Simulation summary

When K$_2$TeO$_3$ (No. 147) is calculated with r2SCAN+rVV10, the density is 3.60 g/cm³, the energy above competing phases is 7 meV/atom and the cohesive energy is 3.82 eV/atom.
In experiments on BaHgSnS4 (β, orthorhombic), the density is 4.96 g/cm³ (directly measured density). When BaHgSnS$_4$ (No. 40) is calculated with r2SCAN, the density is 4.85 g/cm³, the energy above competing phases is -18 meV/atom and the cohesive energy is 3.55 eV/atom.
We ran PBEsol on U$_2$Mo$_3$Si$_4$ (No. 14) and found that its density is 9.97 g/cm³ and its states at Fermi level is 1.38 per eV per atom.
When BaPt$_3$H$_6$ (No. 191) is calculated with r2SCAN, the density is 8.87 g/cm³, the cohesive energy is 3.57 eV/atom and the states at Fermi level is 0.063 per eV per atom.
When HfNiBi (No. 216) is calculated with r2SCAN, the density is 12.35 g/cm³, the energy above competing phases is 158 meV/atom, the cohesive energy is 4.67 eV/atom and the states at Fermi level is 0.56 per eV per atom.
When NaOH·3H$_2$O (No. 36) is calculated with r2SCAN+rVV10, the density is 1.76 g/cm³, the energy above competing phases is 19 meV/atom and the cohesive energy is 3.58 eV/atom.
When ordered TeI$_{0.75}$Cl$_{0.25}$ (No. 2) is calculated with r2SCAN+D4, the density is 4.89 g/cm³ and the energy above competing phases is 47 meV/atom.
When BaCd$_2$ZnSe$_4$ (No. 121) is calculated with r2SCAN+rVV10, the density is 5.78 g/cm³, the energy above competing phases is 75 meV/atom and the cohesive energy is 3.28 eV/atom.